crystal; space group; functional; ε_2 at 3 eV excluding the intraband (Drude) term; ε_2 at 5 eV excluding the intraband (Drude) term
AsP; P3m1; r2SCAN+rVV10; 5.4; 12